Simulation summary

The reaction Br* + H* → HBr(g) (recombinative desorption) at neighbouring atoms of two dimers in one row (Ge-Br and Sn-H) on otherwise H-passivated Ge(001)-2×1 surface (2.56 nm² cell) was studied in HSE06-D3(BJ)//r2SCAN+rVV10 (remark: not checked against measurements), where its reaction energy ΔEr to the isolated products equals 2.18 eV, its reaction energy to the adsorbed products, before desorption equals 1.75 eV and its energy of desorption of the gaseous product equals 0.43 eV. Within rev-vdW-DF2//r2SCAN+rVV10, the etch step (*Ge)GeBr3 → *GeBr + GeBr2(g) (GeBr2 leaving; once the site has reacted with 2 Br2) on Ge(100)-(2×1), with one Br on each dimer atom (1.28 nm² cell) (remark: r2SCAN+rVV10 missed its lab check on desorption; includes the strain of a crowded layer; may include the relief of strain in an etched pit; other bonds change too) is found to have an energy of reaction to form the isolated products of -0.38 eV and a desorption energy E_des of the volatile product of 0.48 eV. the transfer of one hydrogen atom from SiH2I2* to the surface, leaving SiHI2*, on Ni/Si-terminated NiSi(111) at an initial coverage of 7.8 Ni* per nm² (1.16 nm² cell) was studied in RPBE//rev-vdW-DF2 (remark: not checked against measurements; the surface itself rearranges; an adsorbate has partly split; an adsorbed state may be short-lived; it may split as it lands), where its energy of reaction with all species adsorbed separately equals 0.34 eV. Within r2SCAN on r2SCAN+rVV10 geometries, the reaction Ti-O + H2 → Ti-H + H-O of one molecule with one Ti-O bond in amorphous phase of SrTiO3 (mean over 3 typical bonds) (remark: the same calculation in r2SCAN+rVV10 missed its lab check on reaction energies; a learned potential made the glass; the search is unsure in glasses with a metal; reducing the cations instead may be far more favourable; at some sites the attacked bond doesn't fully break) is found to have an energy of the product minus that of the free molecule plus the empty glass of 1.23 eV.